We ran r2SCAN+rVV10 on tetragonal ordered YSb₀.₂As₀.₈ [I4/m] and found that its average volume per atom is 25.5 Å^3/atom.